DFT results

Task: estimate the r²SCAN result for the (0 0 1) NaCl-type ThN surface (12.8 Å thick layer).
Answer: mean nearest-neighbour distance 2.506 Å, separation of the film's two opposite outermost atomic planes 10.23 Å and minimum interatomic distance 2.427 Å

Task: estimate the r²SCAN result for the (1 1 0) AlSb surface (8.8 Å thick layer).
Answer: mean nearest-neighbour distance 2.658 Å, separation of the film's two opposite outermost atomic planes 7.111 Å and minimum interatomic distance 2.646 Å

Q: What does GGA-PBE give for the (11$\bar{2}$0) MoSiC$_2$ surface in #160 (9.3 Å thick layer)?
A: The mean nearest-neighbour distance is 1.903 Å, the separation of the film's two opposite outermost atomic planes is 8.048 Å and the minimum interatomic distance is 1.811 Å.

Q: What does GGA-PBE give for the (1 1 0) ZnSe surface (8.1 Å thick layer)?
A: The mean nearest-neighbour distance is 2.427 Å, the separation of the film's two opposite outermost atomic planes is 6.448 Å and the minimum interatomic distance is 2.417 Å.

Task: estimate the GGA-PBEsol result for the (0 0 1) BeHg$_2$Zn surface in #4 (12.6 Å thick layer).
Answer: mean nearest-neighbour distance 2.390 Å, separation of the film's two opposite outermost atomic planes 12.12 Å and minimum interatomic distance 2.321 Å

Q: What does GGA-PBEsol give for the (11$\bar{2}$0) MgGeN$_2$ surface in #156 (12.8 Å thick layer)?
A: The mean nearest-neighbour distance is 1.860 Å, the separation of the film's two opposite outermost atomic planes is 11.79 Å and the minimum interatomic distance is 1.731 Å.

Task: estimate the GGA-PBE result for the (11-20) surface of BiSb in R3m (11.2 Å film).
Answer: mean nearest-neighbour distance 2.931 Å, separation of the film's two opposite outermost atomic planes 8.684 Å and minimum interatomic distance 2.832 Å

Q: What does GGA-PBEsol give for the (1 0 0) Ga$_2$AlAs$_2$Sb surface in #31 (8.2 Å thick layer)?
A: The mean nearest-neighbour distance is 2.481 Å, the separation of the film's two opposite outermost atomic planes is 6.977 Å and the minimum interatomic distance is 2.436 Å.

Task: estimate the PBE+D3(BJ) result for a nanosheet of MoAsBr in #160 (thickness of 2 layers).
Answer: mean nearest-neighbour distance 2.577 Å, separation of the outermost nuclei along the surface normal 10.11 Å and mean interlayer distance 6.575 Å

Task: estimate the GGA-PBEsol result for the (10$\bar{1}$0) CoNi$_2$Al$_3$ surface in #164 (7.0 Å thick layer).
Answer: mean nearest-neighbour distance 2.378 Å, separation of the film's two opposite outermost atomic planes 5.737 Å and minimum interatomic distance 2.315 Å

Task: estimate the GGA-PBE result for the (1 0 0) ordered Mg$_{0.5}$Zn$_{0.5}$ surface in #59 (4.7 Å thick layer).
Answer: mean nearest-neighbour distance 2.756 Å, separation of the film's two opposite outermost atomic planes 3.142 Å and minimum interatomic distance 2.646 Å

Q: What does LDA give for the (10$\bar{1}$0) HfZr$_2$N$_3$ surface in #164 (5.5 Å thick layer)?
A: The mean nearest-neighbour distance is 2.063 Å, the separation of the film's two opposite outermost atomic planes is 4.204 Å and the minimum interatomic distance is 2.012 Å.